Computed values

r²SCAN gives YAuZn3 (Cmcm) an unscreened Drude ħω_p of 6.01 eV, a lowest unscreened intraband plasma energy over electric-field directions of 5.43 eV, a lowest-energy plasmon of 12.55 eV, a plasmonic figure of merit −ε′/ε″ at 633 nm of 1.5, a solar absorptivity of the opaque material of 27 % and a luminous transmittance T_lum for a 10 nm thin film of 42 %.